First-principles data

Within rev-vdW-DF2//r²SCAN+rVV10, the reaction 1/2 N2(g) → N(surface) on Si(100)-p(2×2) + 10.2 N/nm², adsorbed on the bare buckled-dimer surface (periodic surface cell, 1.18 nm² in area) (remark: r2SCAN+rVV10 missed its lab check on metals; a rebuilt layer, which a real surface needn't reach) is found to have an integral reaction energy at this coverage, averaged from zero coverage of -1.38 eV and an average ΔE of reaction over the coverage range from 6.8 per nm² to the present coverage of -1.70 eV. Within RPBE//r²SCAN+rVV10, the reaction 1/2 F2(g) → F(surface) on bare Rh(111) following fluorine adsorption, 12.1 × 10¹⁴ cm⁻² F added (periodic surface cell, 0.75 nm² in area) (remark: r2SCAN+rVV10 missed its lab check; a rebuilt layer, which a real surface needn't reach; r2SCAN+rVV10's magnetism here may be an artefact) is found to have an integral reaction energy at this coverage, averaged from zero coverage of -1.95 eV and an average ΔE of reaction over the coverage range from 8.0 per nm² to the present coverage of -1.64 eV. The reaction HCl(g) → HCl(surface, split or whole) on 4H-SiC(000-1) with one H per top C atom, after an uptake of 2.0 HCl nm⁻² (periodic surface cell, 0.98 nm² in area) was studied in RPBE//r²SCAN+rVV10 (remark: r2SCAN+rVV10 missed its lab check on metals; a rebuilt layer, which a real surface needn't reach; on the hexagonally stacked one of this polytype's two terraces), where its integral reaction energy at this coverage, averaged from zero coverage equals -0.06 eV and its average ΔE of reaction over the coverage range from 1.0 per nm² to the present coverage equals 0.01 eV. Within rev-vdW-DF2//r²SCAN+rVV10, the reaction H(surface) + HF(g) → F(surface) + H2(g) on Ge(111):H, one H on each top Ge atom, after substituting F for 0.8 H per nm² (periodic surface cell, 1.25 nm² in area) (remark: r2SCAN+rVV10 missed its lab check on metals) is found to have an integral reaction energy at this coverage, averaged from zero coverage of -0.43 eV. The reaction HCl(g) → HCl(surface, split or whole) on initially clean monoclinic WO3(001) with 2.8 HCl per nm² adsorbed (periodic surface cell, 1.08 nm² in area) was studied in rev-vdW-DF2//r²SCAN+rVV10 (remark: not checked against measurements), where its integral reaction energy at this coverage, averaged from zero coverage equals -0.75 eV and its average ΔE of reaction over the coverage range from 1.8 per nm² to the present coverage equals -0.74 eV. Within rev-vdW-DF2//r²SCAN+rVV10, the reaction Cl(g) → Cl(surface) on initially bare Ir(100), after adsorbing 6.8 Cl per nm² (1.18 nm² cell) (remark: r2SCAN+rVV10 missed its lab check) is found to have an integral reaction energy at this coverage, averaged from zero coverage of -3.45 eV. The reaction O(surface) + F2(g) → 2 F(surface) + 1/2 O2(g) on rearranged bare monoclinic ZrO2(001) after replacement of 0.9 O/nm² with 2 F each (periodic surface cell, 1.07 nm² in area) was studied in rev-vdW-DF2//r²SCAN+rVV10 (remark: not checked against measurements; a rebuilt layer, which a real surface needn't reach), where its integral reaction energy at this coverage, averaged from zero coverage equals -5.82 eV. Within r²SCAN+rVV10, the reaction 1/2 H2(g) → H(surface) on initially bare ZrN(100), after adsorbing 28.6 H per nm² (0.84 nm² cell) (remark: not checked against measurements; a rebuilt layer, which a real surface needn't reach) is found to have an integral reaction energy at this coverage, averaged from zero coverage of -0.10 eV and an average ΔE of reaction over the coverage range from 19.1 per nm² to the present coverage of -0.11 eV.